Computed values

[HSE06] La2Rh(11-20) surface (R-3m), 10.6 Å film (remark: doubtful: it includes the strain energy of another functional's geometry): surface energy per unit area = 0.88 J/m^2
[r2SCAN+SOC] PtCu3(0001) surface (P6_3/mmc), 10.6 Å film: surface energy per unit area = 1.61 J/m^2
[r2SCAN] SrPdTe(110) surface (I4_1md), 18.8 Å film: surface energy per unit area = 0.55 J/m^2
[PBEsol] Rh2Pt3(110) surface (I4/mmm), 3.9 Å film: surface energy per unit area = 2.44 J/m^2